Calculated properties

With r2SCAN, we obtain for ScTi3C4 (R-3m) a crystallographic density D_x of 4.58 g/cm3, an energy relative to competing phases of 77 meV per atom, a cohesive energy of 6.87 eV per atom and a DOS at E_F of 0.25 per eV per atom.

With r2SCAN, we obtain for LiIrO2 (R-3m) a crystallographic density D_x of 9.78 g/cm3, an energy relative to competing phases of 158 meV per atom and a cohesive energy of 4.78 eV per atom.